Computed values

Crystal & Symmetry & System & Method & Remark & Result \\
\hline
post-perovskite NaIrO3 & - & r2SCAN-relaxed structure, a < c < b & LAK + Boltzmann transport with a constant relaxation time & the same calculation in r2SCAN missed its lab check on Hall coefficients for a constant mean free path; so anisotropic that a polycrystal's value can lie far from the mean; numerically unsure, as it hardly conducts in one direction & ordinary weak-field Hall coefficient at 295 K (negative if electron-like) (field along a) -3.97 ×10⁻¹⁰ m³/C; ordinary weak-field Hall coefficient at 295 K (negative if electron-like) (field along b) -1.60 ×10⁻¹⁰ m³/C; ordinary weak-field Hall coefficient at 295 K (negative if electron-like) (field along c) 1.17 ×10⁻¹⁰ m³/C; ordinary weak-field Hall coefficient at 295 K (negative if electron-like) (averaged over directions) -1.47 ×10⁻¹⁰ m³/C \\
PtHg4 & Im-3m, #229 & r²SCAN geometry & HSE06 + Boltzmann transport with a constant relaxation time & the same calculation in r2SCAN missed its lab check on Hall coefficients for a constant mean free path & ordinary weak-field Hall coefficient at 295 K (negative if electron-like) 25.1 ×10⁻¹⁰ m³/C \\